DFT results

crystal & space group & method & remark & net magnetic moment [μB per atom] & measured \\
\hline
Hf2Te & C2/m, #12 & r2SCAN+rVV10 & - & 0.00 & - \\
Lu2HfO4S & Cmcm, #63 & DFT (r2SCAN) & - & 0.00 & - \\
Hf3Ta2Ge3C & C2/m, #12 & DFT (r2SCAN) & - & 0.00 & - \\
TiMn2B4 & Immm & DFT (r2SCAN) & - & 0.66 & - \\
Li8Sb2Te & I4/mmm, #139 & DFT (PBEsol) & - & 0.00 & - \\
MnFeCo & Pnma, #62 & DFT (r2SCAN) & - & 2.74 & - \\
AgCrTe2 & R3m, #160 & r2SCAN+rVV10 & - & 0.00 & - \\
IrZnGe & P4/nmm, #129 & DFT (r2SCAN) & - & 0.00 & - \\
Gd5Ru2O12 & C2/m, #12 & DFT (r2SCAN) & - & 0.00 & - \\
Heusler Au2ZrIn & Fm-3m, #225 & DFT (r2SCAN) & - & 0.00 & - \\
FeWCl6 & R3, #146 & r2SCAN+U+rVV10 & - & 0.00 & - \\
Ba2CaHgO4 & P4/mmm & DFT (r2SCAN) & - & 0.00 & - \\
CuCr2O4 & I41/amd, #141 & r2SCAN+rVV10 & - & 0.00 & saturation moment per atom 0.071 μB (tetragonally distorted normal spinel, approximate value) \\
NaMgPd3Tl & P-6m2 & DFT (r2SCAN) & - & 0.00 & - \\
Cs3Co2F10 & Pm, #6 & r2SCAN+U & the magnetic order is undecided & 0.20 & - \\
ZrGeF6 & R3, #146 & hybrid DFT (HSE06) & - & 0.00 & - \\
WC & P63/mmc, #194 & DFT (r2SCAN) & - & 0.00 & - \\
YbMn2Sb2 & P-3m1, #164 & r2SCAN+rVV10 & - & 0.00 & - \\
CsCuF3 & P4/mbm, #127 & r2SCAN+rVV10 & - & 0.00 & - \\
Y12Ni7 & Im-3 & DFT (r2SCAN) & - & 0.21 & - \\
Ni2In-type MnFeGe & P63/mmc & DFT (PBE) & - & 0.00 & - \\
TmOBr & P4/nmm & DFT (PBE) & 4f moments left out & 0.00 & - \\
Ca5N6 & C2/m, #12 & DFT (r2SCAN) & - & 0.00 & - \\
Ho3ScS6 & R3, #146 & r2SCAN+rVV10 & 4f moments left out & 0.00 & - \\